- Ge2N3H (Cmc21): r2SCAN+rVV10 formation energy -0.24 eV per atom
- La4HfN5 (I4, tetragonal): DFT (r2SCAN) formation energy -1.61 eV per atom
- InMo4O6 (P4/mbm, tetragonal): hybrid DFT (HSE06) formation energy -1.54 eV per atom
- CuMg2InSe4 (Cm, monoclinic): r2SCAN+rVV10 formation energy -0.96 eV per atom
- YScIr3Al (R3m): DFT (r2SCAN) formation energy -0.98 eV per atom
- HfCoAs (Pnma, orthorhombic): DFT (r2SCAN) formation energy -0.77 eV per atom
- AlB2-type ytterbium diboride: DFT (r2SCAN) formation energy -0.49 eV per atom
- BaAl2O(BO3)2 (R32, rhombohedral): r2SCAN+rVV10 formation energy -3.08 eV per atom
- K3In2Te4 (P-1): DFT (r2SCAN) formation energy -0.91 eV per atom
- LaMgRh (Pnma, orthorhombic): DFT (r2SCAN) formation energy -0.62 eV per atom
- NiZr12Sn3O32 (Fmm2), no spin: DFT (r2SCAN) formation energy -3.14 eV per atom
- D024 TiNi3: DFT (r2SCAN) formation energy -0.47 eV per atom; vs observed: formation enthalpy -140.16 kJ/mol (298 K)
- Sr2CuF6 (Cmce, orthorhombic): r2SCAN+U+rVV10 formation energy -3.47 eV per atom
- cubic dicalcium stannide (Fm-3m, cubic): DFT (r2SCAN) formation energy -0.76 eV per atom
- Hf4Al3 (P6/mmm, hexagonal): r2SCAN+rVV10 formation energy -0.45 eV per atom
- Hf7Sn(CN2)16 (C2, monoclinic): r2SCANh formation energy -0.53 eV per atom
- CdSnSbP (Cc, monoclinic): r2SCAN+rVV10 formation energy -0.09 eV per atom
- MnBe2Si (R3m): DFT (PBEsol) formation energy -0.07 eV per atom
- Y3AgN (Cmcm, orthorhombic): DFT (r2SCAN) formation energy -0.87 eV per atom
- Sr3B2S6 (R-3c, rhombohedral): DFT (r2SCAN) formation energy -1.60 eV per atom
- TaRuP (Pnma, orthorhombic): r2SCAN+rVV10 formation energy -0.86 eV per atom
- Zn3In2Te6 (R3, rhombohedral): r2SCAN+rVV10 formation energy -0.47 eV per atom
- NaCl-type PaP: DFT (r2SCAN) formation energy -1.46 eV per atom
- antimony telluride (C2/m, monoclinic): r2SCAN+rVV10 formation energy -0.09 eV per atom; vs observed: Sb2Te3 (R-3m): formation enthalpy -56.49 kJ/mol (273 K, metal solution calorimetry)